Cu4 Ga1 Sc5 (P4/mmm) | r²SCAN | nearest neighbours (Sc–Cu): 2.79 Å | nearest neighbours (Sc–Ga): 2.89 Å
Ir1 La8 Pt3 Te4 (R-3m) | r2SCAN+rVV10 | nearest neighbours (La–Ir): 2.92 Å | nearest neighbours (La–Pt): 2.97 Å | nearest neighbours (La–Te): 3.30 Å
As2 Ca2 Mn2 N1 (I4/mmm) | r²SCAN | nearest neighbours (Mn–N): 2.06 Å | nearest neighbours (Ca–N): 2.46 Å | nearest neighbours (Mn–As): 2.82 Å
Ca1 Cl4 Mg1 (P2/m) | r2SCAN+rVV10 | nearest neighbours (Mg–Cl): 2.51 Å | nearest neighbours (Ca–Cl): 2.70 Å
C16H18Cl2O2Sn (P-1) | r2SCAN+rVV10 | nearest neighbours (H–C): 1.08 Å | nearest neighbours (C–O): 1.37 Å | nearest neighbours (C–C): 1.39 Å | nearest neighbours (Sn–C): 2.15 Å | nearest neighbours (Sn–Cl): 2.41 Å
La2AsO2 (I4/mmm) | r²SCAN | nearest neighbours (La–O): 2.36 Å | nearest neighbours (La–As): 3.53 Å
Pd1 Pt1 Zr2 (Amm2) | r²SCAN | nearest neighbours (Zr–Pd): 2.79 Å | nearest neighbours (Zr–Pt): 2.79 Å
Ge1 Sr2 Te4 (P21/m) | r2SCAN+rVV10 | nearest neighbours (Ge–Te): 2.57 Å | nearest neighbours (Sr–Te): 3.35 Å
C16H26Cl4N2O8Pt (P-1) | r2SCAN+rVV10 | nearest neighbours (H–O): 0.97 Å | nearest neighbours (N–H): 1.04 Å | nearest neighbours (H–C): 1.08 Å | nearest neighbours (C–O): 1.25 Å | nearest neighbours (H–Cl): 2.29 Å | nearest neighbours (Pt–Cl): 2.30 Å
Co1 N1 Ni2 Zn1 (P4/mmm) | r²SCAN | nearest neighbours (Co–N): 1.84 Å | nearest neighbours (Ni–N): 1.88 Å | nearest neighbours (Ni–Zn): 2.63 Å
Fe2 Si2 Tm1 (I4/mmm) | r²SCAN | nearest neighbours (Si–Si): 2.35 Å | nearest neighbours (Fe–Si): 2.38 Å | nearest neighbours (Tm–Si): 2.94 Å
Au2 Ta1 (I4/mmm) | r²SCAN | nearest neighbours (Ta–Au): 2.86 Å
Au1 La5 Sn3 (P63/mcm) | r²SCAN | nearest neighbours (La–Au): 3.14 Å | nearest neighbours (La–Sn): 3.31 Å
Au1 Ca1 La2 (P4mm) | r²SCAN | nearest neighbours (Ca–Au): 3.17 Å | nearest neighbours (La–Au): 3.21 Å | nearest neighbours (La–La): 3.74 Å
RhPt2 (Immm) | r²SCAN | nearest neighbours (Pt–Pt): 2.73 Å | nearest neighbours (Rh–Rh): 2.76 Å
Bi1 Li5 O8 Si2 (C2) | r²SCAN | nearest neighbours (Si–O): 1.61 Å | nearest neighbours (Li–O): 1.88 Å | nearest neighbours (Bi–O): 2.19 Å